Calculated properties

ordered CsPbBr0.5Cl2.5 [I4/mmm] by DFT (LDA) (remark: doubtful: it includes the strain energy of another functional's geometry) → formation energy referenced to the Pm-3m phases of CsPbBr3 and CsPbCl3 1.385 meV/atom
ordered CsPbBr2.5Cl0.5 [I4/mmm] by DFT-PBEsol (remark: doubtful: the cell and its end members may not have kept one structure) → formation energy referenced to the Pm-3m phases of CsPbBr3 and CsPbCl3 1.109 meV/atom